Computed values

ZrVN2 in I4_1/amd, tetragonal
functional: HSE06
remark: not the ground state
largest on-site spin moment: 2.150 μB

Mn2GeBr6 in C2/m, sheet, 1 layer
functional: rMS-RPBEl
largest on-site spin moment: 4.521 μB

Mn2CoO6 in C2/m, monoclinic
functional: HSEsol
remark: not the ground state
largest on-site spin moment: 2.806 μB

NiZnGeO4 in Cmcm
functional: r²SCAN
remark: not the ground state
largest on-site spin moment: 1.707 μB

Fr2PdBr6 in Fm-3m, Co substituting for Pd, 1 in 4
functional: HLE16
remark: doubtful
largest on-site spin moment: 1.374 μB

KCrS2 in P-3m1, trigonal, (10-10) facet, 6.2 Å thick
functional: SCAN+rVV10
largest on-site spin moment: 3.001 μB

CsScMnBr6 in P312, (11-20) surface, 13.6 Å film
functional: HSE06
largest on-site spin moment: 4.669 μB

CuMnBiSe3 in P2_1/m, monoclinic, (010) facet, 3.9 Å thick
functional: HISS
remark: not the ground state
largest on-site spin moment: 4.570 μB